{"compound": "CdZn3S4", "space_group": "P3m1", "method": "GGA-PBEsol", "volume [Å³ per atom]": 20.5}
{"compound": "L12 Fe3Pt", "space_group": "Pm-3m", "method": "SevenNet-0 (machine-learned potential)", "bulk modulus [GPa]": 157}